1. clean (101) face of TiO2 in the anatase structure, C atom (bonded to O and 2 C) of intact adsorbed acetone, at a coverage of 0.86/nm²: r²SCAN ΔSCF on r²SCAN+rVV10 geometries (remark: not checked against measurements) initial-state part of the C 1s shift (relative to C bonded to O and 2 C in gaseous acetone) 1.95 eV
2. bare Cu(100), C atom (bonded to H, 2 C and Ru; one of 4 alike) of intact adsorbed Ru(EtCp)2, coverage 0.99 per nm²: r²SCAN ΔSCF on r²SCAN+rVV10 geometries (remark: not checked against measurements; partly dissociated, with a bond stretched by over 18%) initial-state part of the C 1s shift (relative to C bonded to H, 2 C and Ru in gaseous Ru(EtCp)2, a mean over 4 such atoms, after adding the adsorbate-free surface's work function) 1.76 eV
3. clean Ge(100)-p(2×2) surface with asymmetric dimers, C atom (bonded to 3 H and N; one of 8 alike) of intact adsorbed Sn(NMe2)4, at a coverage of 0.78/nm²: r²SCAN ΔSCF on r²SCAN+rVV10 geometries (remark: not checked against measurements; at best metastable, as a reacted form is lower) initial-state part of the C 1s shift (relative to C bonded to 3 H and N in gaseous Sn(NMe2)4) 1.52 eV
4. bare TiN(100), C atom (in C2H6N; bonded to 3 H and N; one of 2 alike) of the adsorbed product of the step ZrCp(NMe2)3 → Zr(C5H5)(NMe2)2* + NMe2*, coverage 0.86 per nm²: r²SCAN ΔSCF on r²SCAN+rVV10 geometries (remark: not checked against measurements; the program warned about the relaxation's electronic state; the product may have lower forms) initial-state part of the C 1s shift (relative to C bonded to 3 H and N in gaseous ZrCp(NMe2)3, after adding the adsorbate-free surface's work function) -0.08 eV
5. clean NiSi(010) (Pnma setting, b the shortest axis), C atom (bonded to 2 H, N and C; C-N 1.47 Å, C-C 1.52 Å; one of 2 alike) of intact adsorbed SiH2(NEt2)2, at a coverage of 0.44/nm²: r²SCAN ΔSCF on r²SCAN+rVV10 geometries (remark: not checked against measurements; the thin slab distorts; the surface is metastable, as it has a lower form) initial-state part of the C 1s shift (relative to C bonded to 2 H, N and C in gaseous SiH2(NEt2)2, after adding the adsorbate-free surface's work function) 1.22 eV